Computed values

r²SCAN+U gives Ti2OsO6 (P21/c) a bulk modulus of 248 GPa. r²SCAN+rVV10 gives RhZrSbSe<sub>5</sub> (Pm, #6) a volume of 23.0 Å³/atom.